{"formula": "CdGeP2 chalcopyrite", "case": "(110) biaxial strain, ε = -2%", "xc": "HSE06", "lowest zone-centre optic mode frequency (negative when imaginary) [cm⁻¹]": 64.09}
{"formula": "Be2SnZn2Te5", "sg": "Imm2", "xc": "PBEsol", "lowest zone-centre optic mode frequency (negative when imaginary) [cm⁻¹]": 16.45}
{"formula": "hexagonal ZnTe", "sg": "P6_3mc", "case": "under +1.8% shear between [1-100] and [11-20]", "xc": "r2SCAN", "strain energy E_s [meV/atom]": 0.707, "shear stress σ_s [GPa]": 0.442}
{"formula": "Fe2Sb2O7", "sg": "C2/m", "case": "lattice parameters set to Fe2As2O7 values", "xc": "rev-vdW-DF2", "magnetic moment [μB per atom]": 0.75}
{"formula": "MoRu3", "sg": "Pm-3m", "xc": "HSE06", "average volume per atom [Å³/atom]": 13.7}
{"formula": "Ti2VSn", "sg": "Ama2", "xc": "r2SCAN", "ΔH_f [eV per atom]": -0.22}
{"formula": "Li2CsBr3", "sg": "P-4m2", "xc": "PET-OMAD-S (machine-learned potential)", "average volume per atom [Å³/atom]": 28.9}
{"formula": "Ir5Ta3", "sg": "Amm2", "case": "at 6 gigapascals", "xc": "PBEsol", "remark": "without LO-TO splitting", "highest phonon wavenumber at q = 0 (without LO–TO splitting) [cm⁻¹]": 222}
{"formula": "Ga2BaO4", "sg": "Fd-3m", "xc": "r2SCAN+D4", "ΔH_f [eV per atom]": -2.12}
{"formula": "PtTiSi", "sg": "P6_3mc", "xc": "HSE06", "elastic tensor component C33 [GPa]": 214.0, "elastic tensor component C44 [GPa]": 83.06, "ν_H": 0.301, "longitudinal wave velocity of the polycrystalline aggregate [km/s]": 5.401, "transverse wave speed c_T in a polycrystalline solid [km/s]": 2.882, "elastic-constant Debye temperature T_D [K]": 387.0}
{"formula": "GeVAsO6", "sg": "P312", "xc": "PET-OMat-S (machine-learned potential)", "average volume per atom [Å³/atom]": 11.7}
{"formula": "GaTa2C", "sg": "R3m", "measured": "GaTa2C (P63/mmc): density 13.05 g/cm³ (theoretical density from lattice parameters)", "xc": "r2SCAN", "a [angstrom]": 3.086, "unit-cell edge length c [angstrom]": 20.56, "mass density [g cm⁻³]": 13.03, "⟨d_NN⟩ [angstrom]": 2.332}